DFT results

* Pd<sub>2</sub>Ni<sub>2</sub>AgIn<sub>5</sub> (space group P3m1), neutral In vacancy (VIn) (site 5 of 5), 30-atom cell: r²SCAN mean outward relaxation of the nearest neighbours around the defect -0.086 Å, greatest distance moved by any host atom 0.237 Å
* TaPt<sub>3</sub>S<sub>4</sub>Se<sub>4</sub> (space group P3m1), neutral Se vacancy (VSe) (site 4 of 4), 36-atom cell: r²SCAN+D3(BJ) mean outward relaxation of the nearest neighbours around the defect -0.020 Å, greatest distance moved by any host atom 0.126 Å
* NaHSe (space group Ama2), neutral Se vacancy, 24-atom cell: r²SCAN mean outward relaxation of the nearest neighbours around the defect -1.555 Å, greatest distance moved by any host atom 1.556 Å
* Sr8AuAs5 (space group I-4), neutral As vacancy (site 2 of 2), 28-atom cell: r²SCAN mean outward relaxation of the nearest neighbours around the defect 0.093 Å, greatest distance moved by any host atom 0.269 Å